First-principles data

LaHg2, thin film exposing the (11-20) face, about 8 Å thick; r²SCAN; calculated band gap 0.00 eV
Zr2Ti2Fe2As3 [Amm2]; r²SCAN; formation energy -0.71 eV/atom
SrMg2Zn2 [I4/mmm]; HSE06; density of states within about 0.4 eV of the Fermi level 0.506 states/eV per atom
Ta11Ru [C2/m], neutral Ta vacancy (V_Ta) (site 4 of 5), 24-atom cell, Ta-rich; GGA-PBEsol; formation energy 3.71 eV